First-principles data

DD-PBE0 on HSE06 geometries gives the niobium–magnesium complex (Nb_Hf–Mg_Hf) in monoclinic HfO2 (P2_1/c) (charge -2, spin 1/2, about C1 symmetry, nucleus: Nb with 7 O at 1.92 to 2.31 Å, part of the defect and with the most spin) an integrated spin magnetization in the atom's Voronoi volume of 0.768 electrons.
dielectric-dependent range-separated hybrid r2SCAN gives Zr_Mo with adjacent adsorbed H in monolayer 2H-MoTe2 without substrate (remark: the same atoms are lower as another defect; a charge is only barely stable; such values missed their lab check) a (0/+) thermodynamic transition level above the valence band edge of 0.13 eV, a (0/+) thermodynamic transition level below the conduction band edge of 1.78 eV and an absolute (+1/0) transition level (vacuum level = 0) of -5.27 eV.
DFT-HSE06 gives Ca on Ga's site next to Li on Ga's site in beta-Ga2O3 (C2/m) (in its lowest form at each charge) (remark: not checked against measurements) a (-/0) thermodynamic transition level above the valence band edge of 1.65 eV, a pressure coefficient of the (0/-1) transition level relative to the valence band maximum of -16 meV/GPa and a pressure coefficient of the depth of the (0/-1) charge transition level below the conduction band edge of 62 meV/GPa.
rev-vdW-DF2 gives the elementary step Ni(CH2CHCH2)2* → Ni(CH2CHCH2)(CH2CCH2)* + H* on NiSi2(111) (Si termination) with N(CH3)2 pre-adsorbed at 2.6 per nm² (slab cell with a surface area of 1.15 nm²) (remark: the barrier may be too low, as DFT didn't follow the whole path) a C–H distance in the transition state, breaking bond of 1.70 Å, an imaginary frequency of the transition state (magnitude, rigid slab) of 825 cm-1, a net Bader charge on the adsorbate in the activated complex of -1.42 e and a ZPE(TS) − ZPE(reactant state) of -0.18 eV.